{"formula": "monoclinic H12CrN4Cl2I", "sg": "C2/m, #12", "case": "point defect Br_Cl, on 1 of 4 sublattice sites", "xc": "GGA-PBEsol", "net spin magnetic moment per cell [μB]": 6, "highest spin moment of any atom [μB]": 2.852}
{"formula": "rhombohedral MnS", "sg": "R-3m, #166", "case": "point defect Se_S, on 1 of 14 sublattice sites", "xc": "LAK", "net spin magnetic moment per cell [μB]": 0.000, "highest spin moment of any atom [μB]": 4.313}
{"formula": "tetragonal MgScSe2I", "sg": "I-4m2, #119", "case": "point defect Zr_Sc, on 1 of 5 sublattice sites", "xc": "SCAN", "net spin magnetic moment per cell [μB]": 1, "highest spin moment of any atom [μB]": 0.602}
{"formula": "Sn3S5Se", "sg": "P3m1", "case": "Bi substituting for S (site 2 of 5), 1 in 20", "xc": "PBE+D3(BJ)", "remark": "doubtful", "net spin magnetic moment per cell [μB]": 0.083, "highest spin moment of any atom [μB]": 0.016}
{"formula": "trigonal In3GaTeSe3", "sg": "P3m1, #156", "case": "point defect Si_Ga, on 1 of 4 sublattice sites", "xc": "PBE+D3(BJ)", "remark": "doubtful", "net spin magnetic moment per cell [μB]": 0.333, "highest spin moment of any atom [μB]": 0.029}
{"formula": "trigonal Mg6S2Se3Te", "sg": "P3m1, #156", "case": "point defect Cl_S (site 1 of 2), on 1 of 6 sublattice sites", "xc": "HSE", "remark": "doubtful", "net spin magnetic moment per cell [μB]": 0.500, "highest spin moment of any atom [μB]": 0.010}
{"formula": "trigonal Hf2ZrS3Se3", "sg": "P3m1, #156", "case": "point defect As_S (site 3 of 3), on 1 of 12 sublattice sites", "xc": "PBE+D3(BJ)", "remark": "doubtful", "net spin magnetic moment per cell [μB]": 0.283, "highest spin moment of any atom [μB]": 0.040}
{"formula": "cubic In4As3P", "sg": "P-43m, #215", "case": "neutral point defect Vac_P, 32 atoms/cell", "xc": "WC", "remark": "doubtful", "net spin magnetic moment per cell [μB]": 0.000, "highest spin moment of any atom [μB]": 0.000}
{"formula": "cubic LiH", "sg": "Fm-3m, #225", "case": "point defect Ni_Li, x_Ni = 3.7%", "xc": "GGA-PBE", "net spin magnetic moment per cell [μB]": 1, "highest spin moment of any atom [μB]": 0.708}
{"formula": "orthorhombic GaAlB2N4", "sg": "Amm2, #38", "case": "neutral point defect Vac_N (next to 2 Al and 2 B), 32 atoms/cell", "xc": "r²SCAN", "net spin magnetic moment per cell [μB]": 0.999, "highest spin moment of any atom [μB]": 0.172}
{"formula": "orthorhombic Si2CN4", "sg": "Aea2, #41", "case": "neutral point defect Vac_Si, 28 atoms/cell", "xc": "GGA-PBEsol", "net spin magnetic moment per cell [μB]": 4, "highest spin moment of any atom [μB]": 0.318}
{"formula": "tetragonal CsKHCl", "sg": "P4mm, #99", "case": "point defect Se_Cl, on 1 of 8 sublattice sites", "xc": "r2SCAN+D3(BJ)", "net spin magnetic moment per cell [μB]": 1, "highest spin moment of any atom [μB]": 0.156}
{"formula": "trigonal Al4TeSeS2", "sg": "P3m1, #156", "case": "neutral point defect Vac_Al (site 2 of 4), 32 atoms/cell", "xc": "HSE", "remark": "doubtful", "net spin magnetic moment per cell [μB]": 0.998}
{"formula": "MgS", "sg": "P63mc", "case": "neutral Mg interstitial, 64-atom cell", "xc": "GGA-PBEsol", "remark": "doubtful", "net spin magnetic moment per cell [μB]": 0.222, "highest spin moment of any atom [μB]": 0.038}
{"formula": "monoclinic BaTiO3", "sg": "Pm, #6", "case": "neutral point defect Vac_O (next to 2 Ti), 30 atoms/cell", "xc": "GGA-PBEsol", "remark": "doubtful: the moment doesn't fit the electron count, so bands are partly filled on this k-mesh", "net spin magnetic moment per cell [μB]": 1.328, "highest spin moment of any atom [μB]": 0.183}
{"formula": "monoclinic InAl2N3", "sg": "Cm, #8", "case": "neutral point defect Vac_In (site 2 of 2), 36 atoms/cell", "xc": "GGA-PBEsol", "net spin magnetic moment per cell [μB]": 3.001, "highest spin moment of any atom [μB]": 0.424}
{"formula": "cubic Co3O4", "case": "neutral point defect N_i, 28 atoms/cell", "xc": "GGA-PBE", "remark": "doubtful: the moment doesn't fit the electron count, so bands are partly filled on this k-mesh", "net spin magnetic moment per cell [μB]": 0.855, "highest spin moment of any atom [μB]": 2.339}
{"formula": "TiVS4", "sg": "P-3m1", "case": "Al substituting for V, under -2.4% of biaxial strain in the (0001) plane, 1 in 4", "xc": "DFT-LDA", "remark": "doubtful", "net spin magnetic moment per cell [μB]": 0.000}
{"formula": "NaGaSi2O6", "sg": "C2/c", "case": "Sb substituting for Si, 25% Sb", "xc": "PBEsol+D3", "net spin magnetic moment per cell [μB]": 0.944, "highest spin moment of any atom [μB]": 0.184}
{"formula": "tetragonal CoTa2O6", "sg": "P4_2/mnm, #136", "case": "neutral point defect Co_Ta, 36 atoms/cell", "xc": "r²SCAN", "net spin magnetic moment per cell [μB]": 18, "highest spin moment of any atom [μB]": 3.024}
{"formula": "Mg2CdZn2O5", "sg": "R3m", "case": "Fe substituting for Zn (site 2 of 2), 16.7% Fe", "xc": "r²SCAN", "remark": "doubtful: the moment doesn't fit the electron count, so bands are partly filled on this k-mesh", "net spin magnetic moment per cell [μB]": 4.559, "highest spin moment of any atom [μB]": 3.840}
{"formula": "HfSSe", "case": "point defect I_S in a sheet, x_I = 14.3%", "xc": "GGA-PBEsol", "remark": "doubtful", "net spin magnetic moment per cell [μB]": 0.315, "highest spin moment of any atom [μB]": 0.023}
{"formula": "trigonal CaMg2Bi2", "sg": "P-3m1, #164", "case": "neutral point defect Bi_i, 30 atoms/cell", "xc": "HSE", "remark": "doubtful", "net spin magnetic moment per cell [μB]": 0.500, "highest spin moment of any atom [μB]": 0.120}
{"formula": "monoclinic CdCl2", "sg": "C2/m, #12", "case": "point defect Ga_Cd, on 1 of 12 sublattice sites", "xc": "rev-vdW-DF2", "net spin magnetic moment per cell [μB]": 1, "highest spin moment of any atom [μB]": 0.391}